{"compound": "ScNi2Al", "space_group": "P63/mmc", "method": "rev-vdW-DF2", "calculated band gap Eg [eV]": 0.00}
{"compound": "half-Heusler ScPtBi", "method": "DFT-PBEsol", "longitudinal sound velocity vl (polycrystalline) [km s⁻¹]": 3.935, "transverse elastic wave velocity in the polycrystal [km s⁻¹]": 2.043, "Debye temperature from elastic constants [K]": 241.7}
{"compound": "Ca2Rh3Mg", "space_group": "R-3m", "method": "DFT-PBEsol", "C33 [GPa]": 158.1, "C44 [GPa]": 26.88, "Poisson's ratio (Hill)": 0.347, "longitudinal sound velocity vl (polycrystalline) [km s⁻¹]": 4.831, "transverse elastic wave velocity in the polycrystal [km s⁻¹]": 2.339, "Debye temperature from elastic constants [K]": 297.7}
{"compound": "Zr2CoIr3In2", "space_group": "C222", "system": "ε_biax = +3% in the (010) plane, all other strains zero", "method": "DFT-r2SCAN", "average DOS within approximately ±0.2 eV of the Fermi level [states/eV per atom]": 0.357, "strain energy Es [meV/atom]": 36.95, "mean in-plane stress (negative in compression) [GPa]": 10.93}
{"compound": "GaAl2N3", "space_group": "I-4m2", "system": "ε_biax = -3% in the (001) plane, all other strains zero", "method": "DFT-PBEsol", "remark": "doubtful", "harmonic average of the effective mass of holes over crystal directions [m0]": 0.608}
{"compound": "HgGaAlS3Se", "space_group": "P1", "system": "ε_biax = -3% in the (010) plane", "method": "HISS", "calculated band gap Eg [eV]": 2.94}
{"compound": "Mg2CdTe2Se", "space_group": "Cmc2_1", "method": "DFT-r2SCAN", "static εr": 8.1}
{"compound": "Na6OSe2", "space_group": "P-3m1", "method": "SevenNet-l3i5+D3(BJ) (machine-learned potential)", "atomic volume [Å^3/atom]": 19.4}